DFT results

Q: What does DFT-PBEsol give for As_Se in Cu2CdSnS2Se2 in Fmm2, orthorhombic (1 in 8)?
A: The calculated gap between the highest occupied and lowest unoccupied levels is 0.000 eV.

Task: estimate the optB88-vdW result for a neutral Ta-on-As antisite (8-fold site) in TaAs2 in C2/m (36-atom cell).
Answer: calculated gap between the highest occupied and lowest unoccupied levels 0.000 eV

Task: estimate the PBE0 result for F_C (site 1 of 3) in moissanite-6H (SiC) (1 in 24).
Answer: calculated gap between the highest occupied and lowest unoccupied levels 0.000 eV

Q: What does PBE0@PBE give for Te substituting for I in BiSeI in Pnma (1 in 8)?
A: The calculated gap between the highest occupied and lowest unoccupied levels is 1.451 eV, the total spin magnetic moment of the cell is 1 μB and the largest on-site spin moment is 0.310 μB.

Task: estimate the DFT (LDA) result for Se_As (site 3 of 3) in In4Ga4As3Sb5 in Pmm2, orthorhombic (1 in 6).
Answer: calculated gap between the highest occupied and lowest unoccupied levels 0.000 eV

Q: What does hybrid DFT (HSE06) give for As_Se in W2SeTe3 in P-3m1, trigonal (1 in 8)?
A: The calculated gap between the highest occupied and lowest unoccupied levels is 0.000 eV.

Q: What does r2SCAN+D4 give for Cd4Zn3S5Te2 in R3m, rhombohedral?
A: The calculated gap between the highest occupied and lowest unoccupied levels is 0.052 eV.

Task: estimate the hybrid DFT (HSE06) result for Zr_Hf in MgHfPt2Bi2 in Fdd2, orthorhombic (1 in 4).
Answer: calculated gap between the highest occupied and lowest unoccupied levels 0.000 eV

Task: estimate the HSEsol result for Pt_Ag in AgBC4N4 in P-43m, cubic (1 in 4).
Answer: calculated gap between the highest occupied and lowest unoccupied levels 2.834 eV, total spin magnetic moment of the cell 1 μB and largest on-site spin moment 0.665 μB

Q: What does DFT-PBEsol give for neutral P_i in In3PAsSb in P-4m2, tetragonal (24-atom cell)?
A: The calculated gap between the highest occupied and lowest unoccupied levels is 0.000 eV.

Q: What does r2SCAN+rVV10 give for Pb_Se (site 2 of 3) in HfSe3 in P2_1/m, monoclinic (1 in 24)?
A: The calculated gap between the highest occupied and lowest unoccupied levels is 0.000 eV.

Q: What does DFT (r2SCAN) give for neutral V_Si (next to 2 Ge and 2 Si) in Ge2Si3 in I4_1, tetragonal (40-atom cell)?
A: The calculated gap between the highest occupied and lowest unoccupied levels is 0.000 eV.

Task: estimate the hybrid DFT (HSE06) result for a neutral Ge vacancy (site 2 of 7) in Sn5Ge7 in P3m1 (36-atom cell) (remark: doubtful: the moment doesn't fit the electron count, so bands are partly filled on this k-mesh).
Answer: calculated gap between the highest occupied and lowest unoccupied levels 0.000 eV, total spin magnetic moment of the cell 1 μB and largest on-site spin moment 0.077 μB

Q: What does rVV10 give for Bi_Ag in AgC2N3 in Pnma, orthorhombic (25% Bi)?
A: The calculated gap between the highest occupied and lowest unoccupied levels is 0.070 eV.

Q: What does PBEsol+D3(BJ) give for Pb_Ga (next to 1 As, 2 P and 1 Sb) in Ga3PAsSb in Pmn2_1, orthorhombic (1 in 12)?
A: The calculated gap between the highest occupied and lowest unoccupied levels is 0.000 eV.

Q: What does hybrid DFT (HSE06) give for Hg10SSeTe8 in P1, triclinic?
A: The calculated gap between the highest occupied and lowest unoccupied levels is 0.050 eV.